With harmonic transition-state theory on rev-vdW-DF2, we obtain for the reaction cyclo[CCH(O)CH2CH2CHCHCH2CH2]* + O* → cyclo[CCH(O)CH2CH2CCHCH2CH2]* + OH* on Ir(100) (remark: this method missed its lab check on barriers) a lg(k_f/s⁻¹) at 200 °C, site-normalised, unit coverages of 0.6, a lg(k_f/s⁻¹) at 300 °C, site-normalised, unit coverages of 2.9, a lg(k_f/s⁻¹) at 400 °C, site-normalised, unit coverages of 4.5 and a common logarithm of the rate constant of the back reaction in s⁻¹ per site, at 300 °C and unit coverages of -2.2.
Calculations on the reaction Ru(EtCp)(dmpd)* → Ru(EtCp)* + dmpd* on Ru(10-15) (dmpd: 2,4-dimethylpentadienyl) with harmonic transition-state theory on r²SCAN+rVV10//rev-vdW-DF2 (remark: the same calculation in rev-vdW-DF2 missed its lab check on barriers) yield a 200 °C forward rate constant, log10(k/s⁻¹) of 10.5, a 300 °C forward rate constant, log10(k/s⁻¹) of 10.9 and a 400 °C forward rate constant, log10(k/s⁻¹) of 11.3.